Calculated properties

## tetragonal Ru3Os2ZnSi4 (No. 123)
r2SCAN results
calculated density: 11.27 g/cm3
energy above the convex hull of competing phases: 54 meV per atom
cohesive energy per atom: 5.96 eV atom⁻¹
DOS at EF: 0.37 per eV per atom

## monoclinic TlCl3 (No. 12), nonmagnetic calculation
r2SCAN+rVV10 results
calculated density: 4.66 g/cm3
cohesive energy per atom: 2.48 eV atom⁻¹
lab value: TlCl3 (C2/m): density = 4.7 g/cm³ (298 K), cohesive energy = 2.23 eV per atom (heats of formation)

## Magnéli phase Ti9O17
r2SCAN+U results
calculated density: 4.23 g/cm3
energy above the convex hull of competing phases: 5 meV per atom

## triclinic Ba18Sr35CdO54 (No. 1)
r2SCAN results
calculated density: 5.45 g/cm3
energy above the convex hull of competing phases: 26 meV per atom
cohesive energy per atom: 5.20 eV atom⁻¹